Computed values

Compound	Space group	System	Method	Remark	Result	expt.
monoclinic FeCrW₂N₄	P2₁/m	-	HSE	-	computed energy gap 0.00 eV	-
monoclinic NaB₅C₁₀N₅	Cm	-	r²SCAN	-	E_f -0.63 eV per atom	-
delafossite YCuO2	R-3m	-	r²SCAN	-	r2SCAN phonon thermal conductivity in the a direction at 300 K from Boltzmann transport theory 18.04 W/m-K; κph(300 K) parallel to b from the Peierls–Boltzmann equation at the r²SCAN level 18.04 W/m-K; c-axis lattice thermal conductivity at 300 K from the Boltzmann transport equation with r2SCAN 24.83 W/m-K; phonon MFP at 50% of cumulative κL at 300 K from the Boltzmann transport equation with r2SCAN 136.9 nm; average LTC at 300 K excluding isotope scattering, from r2SCAN Boltzmann transport calculations 20.65 W/m-K; four-phonon (4ph) share of scattering among the phonons responsible for heat transport at 300 K from the Peierls–Boltzmann equation in r2SCAN 15.0 %	-
trigonal MgZn₂O₃	P3m1	(11-20) surface	r²SCAN	-	surface energy 1.29 J/m^2	-
4H-tin disulfide	P6₃mc	-	r²SCAN+rVV10	-	incompressibility 36 GPa	SnS2 (berndtite, P-3m1): bulk modulus 29 GPa (single crystal, linear P-V fit to 5 GPa, static compression)
hexagonal CaPo (calcium polonide)	P6₃/mmc	temperature: 900, bands: hse06, carriers: electrons, doping: 19	phonons at Γ and the response to a field (r²SCAN)	-	static dielectric constant εs (AMSET input) 12.6; effective polar phonon frequency in energy units 24 meV	-
rhombohedral V₃Mn₃Si₂	R32	-	r²SCAN	-	incompressibility 86 GPa	-
orthorhombic ScTe₃	Cmcm	-	r²SCAN+rVV10	-	volume per atom 28.0 Å³ per atom	-
monoclinic PbBi₃	C2/m	-	r²SCAN+rVV10	-	E_f 0.04 eV per atom	-
orthorhombic BaCdZnSb₂	Pnma	temperature: 600, bands: hse06, carriers: electrons, doping: 19	strained cells' levels (r²SCAN, without spin-orbit coupling)	-	electron deformation potential 3.3 eV	-
rhombohedral Tm₆SeO₁₂	R-3	-	HSE	4f levels left out	computed energy gap 4.16 eV	-
cubic Nb₃Cu	Pm-3n	-	r²SCAN	the magnetic order is undecided	largest local moment 0.10 μ_B; magnetization 0.09 T; spin polarization ratio at the Fermi energy (absolute value) 3 %; FM stabilisation energy against the most favourable competing order 1 meV per magnetic atom	-
monoclinic TlInGaI₃	P2₁/m	-	r²SCAN+rVV10	-	density 5.98 g/cc; decomposition energy (negative if stable) 47 meV/atom; E_coh per atom 2.56 eV per atom	-
tetragonal Li₂UON₂	P4/mmm	-	r²SCAN	-	magnetization M 0.00 μB per atom	-
LiSrAsO4	P63	-	r²SCAN	without LO-TO splitting	highest optical phonon frequency at Γ 909 cm-1	-
monoclinic TaPdPt₂	P2₁/m	-	r²SCAN	-	volume per atom 15.4 Å³ per atom	-
trigonal CuPS	P3₁	-	r²SCAN+rVV10	-	modulus of elasticity in shear 46 GPa; Young's modulus 118 GPa	-
rhombohedral Bi₂Se₂S	R-3m	gap: G0W0, wavelength: 365, period: 100, width: 30, height: 150	r²SCAN with the gap of G0W0@r²SCAN, with independent particles	-	film n at 365 nm 4.73; Im(ñ) of the film at 365 nm 3.49	-
orthorhombic SbSe	Cmce	element: Sb	r²SCAN, with a core hole	-	mean Sb 3d5/2 core-level binding energy from core-hole calculations 528.41 eV; maximum Sb 3d5/2 BE difference between sites 0.82 eV	-
tetragonal Cu₂PdO₃	P4₂/mmc	-	r²SCAN+U	-	volume per atom 11.4 Å³ per atom	-
RbNaAl2Bi2Sb6	Pmn21	-	HSE	-	computed smallest direct band-gap energy Eg,dir 0.71 eV	-
monoclinic Cs₂CdGeTe₄	C2	-	r²SCAN+rVV10	-	E_f -0.74 eV per atom	-
CaPb4Te5	I4/m	temperature: 600, bands: hse06, carriers: holes, doping: 19	r²SCAN's bands fitted to HSE06's (with spin-orbit coupling)	-	electronic band gap used (HSE06 hybrid functional, spin-orbit effects included) 0.82 eV	-
rhombohedral As₂Te₂Se	R-3m	carriers: electrons	a thermal average over PBEsol's bands (fitted to HSE06's, with spin-orbit coupling)	-	n-type conductivity effective mass from HSE06 bands 0.127 m_0	-
LiPtRhO4	Imma	-	r²SCAN	-	modulus of elasticity in shear 55 GPa; Young's modulus 144 GPa	-
rhombohedral ZnBeSiO₄	R-3	-	r²SCAN	-	incompressibility 154 GPa	-
CaCo6O12	P-1	-	r²SCAN+U	-	E_f -1.25 eV per atom	-
LiFe2F7	P21/c	-	r²SCAN+U	-	modulus of elasticity in shear 34 GPa; Young's modulus 82 GPa	-
orthorhombic KCuTe₄	P2₁2₁2₁	-	r²SCAN	-	E_f -0.39 eV per atom	-
MnFe8Rh3	Pmmm	(102) surface	r²SCAN	-	surface energy 2.49 J/m^2	-
triclinic Cs₂TiMo₃O₁₂	P1	(1-10) surface	r²SCAN	may be polar	surface energy 0.27 J/m^2	-
Sc2S3	C2/m	-	r²SCAN	-	magnetization M 0.00 μB per atom	-